- rhombohedral RbZn₄P₂Bi in No. 166: PET-MAD-S 1.6 (machine-learned potential) lowest q = 0 optical phonon frequency ν_opt (minus sign if imaginary) 40.02 cm⁻¹
- monoclinic ordered Cs₀.₅Rb₀.₅AuBrF₂ in No. 8: DFT (r2SCAN) (remark: doubtful: it relaxed to a cell whose proportions differ from the given one's by over 8%) lowest q = 0 optical phonon frequency ν_opt (minus sign if imaginary) 24.77 cm⁻¹, average high-frequency dielectric constant 2.684, mean long-wavelength refractive index 1.638
- Ca2CuO4 in I4/mmm, on the lattice of Sr2CuO4: DFT (PBEsol) lowest q = 0 optical phonon frequency ν_opt (minus sign if imaginary) 61.84 cm⁻¹
- L12 Mn₃Ge, +2.4% [001] uniaxial strain, lateral dimensions fixed: DFT (PBEsol) lowest q = 0 optical phonon frequency ν_opt (minus sign if imaginary) 177.1 cm⁻¹
- Cs3Au3P2 in R-3m, +2.25% uniaxial strain along [11-20]: hybrid DFT (HSE06) lowest q = 0 optical phonon frequency ν_opt (minus sign if imaginary) 25.05 cm⁻¹
- rhombohedral NiIrNa₂ in No. 160: rVV10 lowest q = 0 optical phonon frequency ν_opt (minus sign if imaginary) 134.2 cm⁻¹
- MgLu2RhO6 in R-3: DFT (r2SCAN) lowest q = 0 optical phonon frequency ν_opt (minus sign if imaginary) 101.6 cm⁻¹
- NaBrF2 in P63/mmc: BLYP lowest q = 0 optical phonon frequency ν_opt (minus sign if imaginary) 38.36 cm⁻¹
- monoclinic CuMnP₄ in No. 10: DFT (PBEsol) lowest q = 0 optical phonon frequency ν_opt (minus sign if imaginary) 165.2 cm⁻¹
- β-Sn, uniaxially strained by +1% along [001]: PET-MAD-S 1.6 (machine-learned potential) lowest q = 0 optical phonon frequency ν_opt (minus sign if imaginary) 39.73 cm⁻¹
- tetragonal Al₂Fe₃Ti in No. 123: PET-OMat-S (machine-learned potential) lowest q = 0 optical phonon frequency ν_opt (minus sign if imaginary) 149.0 cm⁻¹
- Ta5Pt in C2/m: hybrid DFT (HSE06) lowest q = 0 optical phonon frequency ν_opt (minus sign if imaginary) 100.9 cm⁻¹
- orthorhombic ordered W₀.₅Mo₀.₅Ru in No. 47: DFT (PBEsol) lowest q = 0 optical phonon frequency ν_opt (minus sign if imaginary) 97.27 cm⁻¹, e-ph coupling constant 0.925, electronic mean free path ℓ at 300 K 4.082 nm
- monoclinic Mg₂SnTl₂Te₄ in No. 12: DFT (r2SCAN) lowest q = 0 optical phonon frequency ν_opt (minus sign if imaginary) 22.04 cm⁻¹
- tetragonal MgCu₂GeSe₄ in No. 121: PET-MAD-S 1.6 (machine-learned potential) lowest q = 0 optical phonon frequency ν_opt (minus sign if imaginary) 57.72 cm⁻¹, mean phonon thermal conductivity κ_ph at a temperature of 300 K 4.203 W/(m·K), κ_L (⊥ c, 300 K) 4.392 W/(m·K), phonon thermal conductivity along the c-axis at 300 K 3.824 W/(m·K), directionally averaged lattice thermal conductivity at 300 K without isotope scattering 4.252 W/(m·K)
- TaNbInC in P-6m2: PET-MAD-S 1.6 (machine-learned potential) lowest q = 0 optical phonon frequency ν_opt (minus sign if imaginary) 49.52 cm⁻¹
- monoclinic ordered CdS₀.₇₅Te₀.₂₅ in No. 8, uniaxially strained by -1.5% along [100]: hybrid DFT (HSE06) lowest q = 0 optical phonon frequency ν_opt (minus sign if imaginary) 34.13 cm⁻¹
- cubic SrBr₂ in No. 225, in the unit cell of BaBr₂: DFT (r2SCAN) lowest q = 0 optical phonon frequency ν_opt (minus sign if imaginary) 68.40 cm⁻¹
- orthorhombic BSF in No. 38: HSE06+D3 lowest q = 0 optical phonon frequency ν_opt (minus sign if imaginary) 79.76 cm⁻¹
- cubic Mn₄Co₃Fe in No. 229: DFT (r2SCAN) (remark: doubtful) lowest q = 0 optical phonon frequency ν_opt (minus sign if imaginary) 164.0 cm⁻¹
- rhombohedral B₃AlAsSb₃ in No. 160, in the unit cell of B₃AlPSb₃: DFT (PBEsol) lowest q = 0 optical phonon frequency ν_opt (minus sign if imaginary) 40.53 cm⁻¹
- trigonal RuWNb₂C₄ in No. 156: DFT (PBEsol) lowest q = 0 optical phonon frequency ν_opt (minus sign if imaginary) 99.57 cm⁻¹, basal-plane resistivity due to electron-phonon scattering at 300 K 24.12 μΩ·cm, phonon-induced electrical resistivity in the c direction at 300 K 159.7 μΩ·cm, e-ph coupling constant 0.437, electronic mean free path ℓ at 300 K 4.720 nm
- 1T-ZrTe₂: rVV10 lowest q = 0 optical phonon frequency ν_opt (minus sign if imaginary) 96.57 cm⁻¹
- trigonal GaIn₂La₃ in No. 164, +1.5% [11-20] uniaxial strain, lateral dimensions fixed: DFT (r2SCAN) lowest q = 0 optical phonon frequency ν_opt (minus sign if imaginary) 58.93 cm⁻¹